First-principles data

crystal; symmetry; method; formation enthalpy [eV/atom]
monoclinic Ba₃CuTc₂O₉; #12; r²SCAN; -2.21
orthorhombic Pd₄AlSn; #62; r²SCAN; -0.65
rhombohedral Sr₂CaAl₉; #166; r²SCAN; -0.23
orthorhombic KBe₂B₂O₄(BO₃); #31; r²SCAN; -2.69
orthorhombic Ca₅SiO₄(PO₄)₂; #19; r²SCAN; -3.22
tetragonal TaSiSb; #129; r²SCAN; -0.32
triclinic C₁₃H₁₅NO₆; #2; r2SCAN+rVV10; -0.43
monoclinic MnZr₄Te₈; #12; r2SCAN+rVV10; -1.01
rhombohedral Mg₁₆RhAl₁₂; #160; r²SCAN; -0.07
hexagonal YSe; #194; r²SCAN; -2.01
Nb5VW4; P4/mmm; r²SCAN; -0.01
monoclinic C₇H₁₀N₆O₈; #15; r2SCAN+rVV10; -0.70
monoclinic Ag₃TaI₂F₆; #12; r²SCAN; -2.08
La3Zn2Si3; Cmcm; r²SCAN; -0.67
rhombohedral CoGeO₃; #148; r2SCAN+U; -1.68
orthorhombic TaMnNiPt; #47; r²SCAN; -0.43